Formula & Space group & Theory & Magnetic moment per atom [μB per atom] \\
\hline
orthorhombic Ba1 Co1 Cs1 F6 & No. 74 & r2SCAN+U & 0.0 \\